crystal  symmetry  method  ΔEf [eV atom⁻¹]  observed
Au2Th  P6/mmm, no. 191  r2SCAN+rVV10  -0.8  -
WSnO4  C2/c, no. 15  r²SCAN  -1.9  WSnO4 (phase not stated): formation enthalpy -2.009 eV/atom (298 K)
Cs2Pt3Se4  R-3m  HSEsol  -0.9  -
SnIr2CsSb  I4mm, no. 107  r²SCAN  -0.3  -